Simulation summary

At the r²SCAN+D4 level, triclinic P3O4F5 [#1] shows an E_form of -2.40 eV/atom.

According to r²SCAN+rVV10, NaVBr3 [R32] has an E_form of -1.44 eV/atom.

At the DFT-r2SCAN level, monoclinic Pm4Lu2O9 [#12] shows an E_form of -3.74 eV/atom.

According to DFT-PBE, perovskite-type TmRh3B has an E_form of -0.82 eV/atom.

According to DFT-PBE, tetragonal CsCdAs [#129] has an E_form of -0.42 eV/atom.

At the DFT-r2SCAN level, K2CoH7 [Cm] (no spin) shows an E_form of -0.20 eV/atom.

At the DFT-r2SCAN level, rhombohedral NaVI3 [#148] shows an E_form of -1.07 eV/atom.

According to DFT-r2SCAN, orthorhombic Ta3CP [#63] has an E_form of -0.76 eV/atom.

According to DFT-r2SCAN, LaAuAs2 [P21/m] has an E_form of -0.93 eV/atom.

According to DFT-r2SCAN, trigonal Re3BC [#164] has an E_form of -0.20 eV/atom.

At the r²SCAN+rVV10 level, KAuO2 [Cmcm] shows an E_form of -0.91 eV/atom.

At the DFT-r2SCAN level, cubic NaCu4FeO8 [#216] shows an E_form of -0.92 eV/atom.

At the r²SCAN+rVV10 level, trigonal RaSr2I6 [#162] shows an E_form of -1.92 eV/atom.

At the r²SCAN+rVV10 level, Li2CuAs [P63/mmc] shows an E_form of -0.57 eV/atom.

According to optB86b-vdW, PdCl2 [C2/c] has an E_form of -0.61 eV/atom. As measured, PdCl2 (hexagonal) has a formation enthalpy of -173.2 kJ/mol (298 K).

At the DFT-r2SCAN level, triclinic Sr2P2PoS5 [#2] shows an E_form of -1.18 eV/atom.

At the DFT-r2SCAN level, orthorhombic KMg2InCl6 [#31] shows an E_form of -1.94 eV/atom.

According to r²SCAN+rVV10, tetragonal HfGeTe [#129] has an E_form of -0.77 eV/atom.

According to DFT-r2SCAN, Cd5(BO3)3Cl [Cm] has an E_form of -1.87 eV/atom.

At the DFT-r2SCAN level, rhombohedral MnNi2Zn2 [#166] shows an E_form of -0.22 eV/atom.

According to DFT-r2SCAN, rhombohedral Cs2Ni3In5 [#166] has an E_form of -0.23 eV/atom.

According to DFT-r2SCAN, tetragonal MnGaRuO6 [#102] has an E_form of -1.64 eV/atom.

At the DFT-HSE06 level, orthorhombic SrLuCuTe3 [#62] shows an E_form of -1.37 eV/atom.

According to DFT-PBE, tetragonal Na2CoH5 [#123] has an E_form of -0.17 eV/atom.